| Formula | Space group | Method | Remark | Result |
|---|---|---|---|---|
| Fd-3m HfMo2(100) on I41/amd TiO2(112) | - | r²SCAN+rVV10 | - | shortest interatomic distance across the interface 2.03 Å; interfacial dipole -1.66 eV |
| Ag(111) on LiYF4(112) (scheelite structure) | - | r²SCAN+rVV10 | this method failed a lab check: a work of adhesion's change between two substrates | reversible work per unit area to separate the interface into two free surfaces 0.400 J/m2; adhesion energy Wad (capped at twice the metal's surface energy) 0.397 J/m2; contact angle 133 ° |
| hexagonal NbN (10-10)/spinel ZnCr2O4 (110) contact, lattice match 3 | - | r²SCAN+rVV10 with HSE06 band edges | this method failed a lab check: a barrier's change between two metals on one substrate | ΦBn 2.00 eV; ΦBp 2.25 eV |
| fcc Cu (100)/orthorhombic Ca2Si (001) junction | - | r²SCAN+rVV10 | this method failed a lab check: work of separation | work per unit area to separate the interface into two free surfaces 1.98 J/m2 |
| hexagonal MoP (0001)/cubic MgAl2O4 (111) contact | - | r²SCAN+rVV10 with HSE06 band edges | this method failed a lab check: a barrier's change between two metals on one substrate | ΦBn 2.96 eV; ΦBp 4.31 eV |
| face-centered cubic Pb (110)/rhombohedral KYS2 (10-14) contact | - | r²SCAN+rVV10 with HSE06 band edges | this method failed a lab check: a barrier's change between two metals on one substrate | ΦBn 1.08 eV; ΦBp 2.17 eV |
| Pt (110)/1L-PdS2 | - | r²SCAN+rVV10 with HSE06 band edges | the sheet didn't stay whole; this method failed a lab check: a barrier's change between two contacts, against spectra | ΦBn 0.858 eV; ΦBp 1.38 eV |
| AlGaN (Al content 31.25%)/GaN heterojunction on GaN(0001) | - | HSE06 + spin-orbit coupling | - | barrier height for electrons going from Al0.3125Ga0.6875N to GaN -0.333 eV; computed energy gap of Al0.3125Ga0.6875N 3.80 eV; computed energy gap of GaN 3.22 eV |
| Zn2Mg5Ca (100) surface | Immm | DFT-r2SCAN | - | specific surface energy 0.79 J/m2 |
| P2/c MgWO4(11-1) on P-4m2 HgCdTe2(001) [zincblende (100)] | - | r²SCAN+rVV10 | - | work per unit area to separate the interface into two free surfaces 0.330 J/m2; shortest interatomic distance across the interface 2.65 Å; interfacial dipole 0.161 eV |
| hexagonal CuAlO2 (10-10)/tetragonal AlGaAs2 (001) [zincblende (100)] junction | - | r²SCAN+rVV10 with HSE06 band edges | - | barrier height for holes going from CuAlO2 to AlGaAs2 -1.70 eV; barrier height for electrons going from AlGaAs2 to CuAlO2 0.0503 eV |
| AlGaN (Al content 18.75%)/AlGaN (Al content 56.25%) heterojunction on Al0.1875Ga0.8125N(10−10) | - | HSE06 + spin-orbit coupling | this method failed a lab check: barrier for holes | barrier height for holes going from Al0.1875Ga0.8125N to Al0.5625Ga0.4375N 0.241 eV |
| monoclinic La2SiO5 (100)/tetragonal CuGaSe2 (101) junction | - | r²SCAN+rVV10 with HSE06 band edges | - | barrier height for holes going from La2SiO5 to CuGaSe2 -2.08 eV; barrier height for electrons going from CuGaSe2 to La2SiO5 2.80 eV |
| cubic Rb3AuO (100)/hexagonal ZnO (11-20) junction | - | r²SCAN+rVV10 | - | shortest interatomic distance across the interface 1.84 Å |
| face-centered cubic Pt (110)/cubic ZrOS (110) junction | - | r²SCAN+rVV10 | - | shortest interatomic distance across the interface 2.28 Å; interfacial dipole 0.317 eV |
| body-centered cubic Ta (110)/tetragonal CsAgO (101) junction | - | r²SCAN+rVV10 | - | shortest interatomic distance across the interface 2.04 Å; interfacial dipole 3.75 eV |
| orthorhombic BaI2 (100)/cubic Si (100) junction | - | r²SCAN+rVV10 with HSE06 band edges | - | barrier height for holes going from BaI2 to Si -2.03 eV; barrier height for electrons going from Si to BaI2 0.755 eV |
| AgMg(110) on ZrO2(110) (polar orthorhombic hafnia structure) | - | r²SCAN+rVV10 | this method failed a lab check: a work of adhesion's change between two substrates | reversible work per unit area to separate the interface into two free surfaces 1.47 J/m2 |
| α-V3S (110)/cubic TaN (100) junction | - | r²SCAN+rVV10 | - | work per unit area to separate the interface into two free surfaces 3.77 J/m2; shortest interatomic distance across the interface 2.01 Å; Φ(V3S) − Φ(TaN) 0.516 eV |
| Fe5Ni | Cmmm | DFT-r2SCAN | - | ΔHf -0.04 eV/atom |
| HfRu/SiO2 | - | DFT-r2SCAN | a learned potential made the glass | effective metal work function 3.81 eV; Φm of the separated electrode 3.52 eV; unrelaxed work of separation 1.98 J/m2 |
| rhombohedral Bi (0001)/cubic LaN (100) junction | - | r²SCAN+rVV10 | - | shortest interatomic distance across the interface 2.60 Å; interfacial dipole 1.38 eV |
| orthorhombic SrCO3 (101)/triclinic HfZrO4 (001) [baddeleyite (001)] junction | - | r²SCAN+rVV10 | - | work per unit area to separate the interface into two free surfaces 1.07 J/m2; shortest interatomic distance across the interface 2.21 Å; interfacial dipole -2.45 eV |
| FeB-type TiB (001)/rutile-type RuO2 (110) junction, lattice match 2 | - | r²SCAN+rVV10 | - | work per unit area to separate the interface into two free surfaces 5.47 J/m2; shortest interatomic distance across the interface 1.40 Å; Φ(TiB) − Φ(RuO2) -1.58 eV |